Calculated properties

According to PBEsol, a slab model of the (001) surface of W2MoSi6 (~10 Å thick ({100} of the parent tetragonal lattice), outermost W replaced by Hf) has a net magnetization of 0.0 Bohr magnetons per atom.